First-principles data

monoclinic Ta3Ga7 in C2/m by r2SCAN -> Ta 5d PDOS at EF (states/eV/Ta atom) 0.67, Ga 4s PDOS at EF (states/eV/Ga atom) 0.037, Ga 4p PDOS at EF (states/eV/Ga atom) 0.097
monoclinic Zn2CoAsO6 in C2/c by r2SCAN+U -> cell volume per atom 10.1 Å³ per atom
monoclinic PdAuGa2 in C2/m by r2SCAN -> mean Bader charge on palladium atoms -0.53 e, mean Bader charge on gold atoms -0.71 e, mean Bader charge on gallium atoms 0.62 e
cubic MgZrIrAl in F-43m by r2SCAN -> stiffness matrix element C11 199 GPa, stiffness matrix element C12 126 GPa, stiffness matrix element C44 102 GPa
Y4Ni3Sn in Pmm2 by r2SCAN -> reflectivity at 450 nm 49 %, reflectivity at 550 nm 55 %, reflectivity at 633 nm 56 %, reflectivity at 650 nm 57 %
La2MnSnO6 in R-3 by r2SCAN+U -> DOS effective mass md* of the conduction band 0.69 m₀, CB effective density of states at 300 K 1.4e+19 cm^-3, energy offset of the next same-spin conduction band 0.18 eV, effective mass of holes 1.5 m₀, hole DOS effective mass 2.9 m₀, valence band effective density of states Nv at 300 K 1.2e+20 cm^-3
Cr2CoRh in I4/mmm by r2SCAN -> reflectivity at 450 nm 60 %, reflectivity at 550 nm 58 %, reflectivity at 633 nm 57 %, reflectivity at 650 nm 57 %
hexagonal MgAuAl in P-62m by r2SCAN -> unscreened free-electron (Drude) plasma energy 6.19 eV, lowest plasmon excitation energy 12.33 eV, LSPR quality factor −ε′/ε″ (λ = 633 nm) 1.6, solar-weighted absorptance of an optically thick sample 21 %, daylight transmission at 10 nm thickness 28 %, hyperbolic spectral bandwidth Δ(ħω) 0.00 eV
C12H15ClN2OS in P-1 by r2SCAN+rVV10 -> mean Bader atomic volume of carbon 9.2 Å^3, mean Bader atomic volume of hydrogen 6.6 Å^3, mean Bader atomic volume of oxygen 13.7 Å^3, mean Bader atomic volume of nitrogen 13.8 Å^3, mean Bader atomic volume of sulfur 25.4 Å^3, mean Bader atomic volume of chlorine 32.0 Å^3
cubic VCrMnGa in F-43m by r2SCAN -> mean Bader atomic volume of vanadium 11.3 Å^3, mean Bader atomic volume of chromium 12.4 Å^3, mean Bader atomic volume of manganese 13.5 Å^3, mean Bader atomic volume of gallium 14.8 Å^3
hexagonal SrRu2Al9 in P6/mmm by r2SCAN -> abs(CQ) for Ru 47.7 MHz, highest ν_NQR(Ru) 14.3 MHz
trigonal NaTlPbCl6 in P-31c by r2SCAN+rVV10 -> enthalpy of formation -1.35 eV/atom
orthorhombic Cu2Zn4Al in Cmmm by r2SCAN -> mass density 7.35 g/cc
orthorhombic V6PtAl5 in Immm by r2SCAN -> cell volume per atom 14.5 Å³ per atom
monoclinic CsGaH in C2/m by r2SCAN+rVV10 -> cell volume per atom 27.1 Å³ per atom
CoMn2SiO4 in Cm by r2SCAN+U -> Si–O nearest-neighbor distance 1.63 angstrom, Mn–O nearest-neighbor distance 2.10 angstrom, Co–O nearest-neighbor distance 2.14 angstrom
tetragonal Sr2CuAu3As4 in P-4m2 by r2SCAN -> DOS(EF) 0.33 per eV per atom
tetragonal La5SbS4 in I4/mmm by r2SCAN+rVV10 -> absorptive part of the interband relative permittivity at 0.5 eV 29, absorptive part of the interband relative permittivity at 0.75 eV 8.1, absorptive part of the interband relative permittivity at 1 eV 4.3, absorptive part of the interband relative permittivity at 1.25 eV 2.8, absorptive part of the interband relative permittivity at 1.5 eV 2.5, absorptive part of the interband relative permittivity at 2 eV 2.9
monoclinic ZrO2 in C2/m by r2SCAN shifted to the HSE06 gap -> long-wavelength refractive index 1.93, electronic dielectric constant 3.73, n(589 nm) 1.97, Δn (long-wavelength limit) 0.071, birefringence at 589 nm 0.076, Abbe value 39 [expt.: ZrO2 (baddeleyite, P21/c): size of the birefringence 0.07 (single crystal, at 589 nm); ZrO2 (phase not stated): refractive index 2.2 (at 633 nm), electronic permittivity 4.8 (from refractive index squared)]
trigonal K2Fe(AsO4)2 in P-3 by r2SCAN+U -> hole effective mass along [001] 34 m₀
SrLa5In3 in P-62m by r2SCAN (remark: metallic, and in good metals electrons carry most of the heat) -> B/G 1.90, longitudinal elastic wave velocity (vl) 3.29 km/s, transverse acoustic velocity 1.83 km/s, vm 2.04 km/s, Debye characteristic temperature 188 K, minimum lattice thermal conductivity 0.37 W m-1 K-1
tetragonal MgPdAu2 in P4/mmm by HSE06 -> calculated energy band gap 0.00 eV
triclinic LaBO3 in P-1 by r2SCAN -> enthalpy of formation -3.32 eV/atom
hexagonal NbCoAl in P-62m by r2SCAN -> on-site magnetic moment m_Nb 0.05 μ_B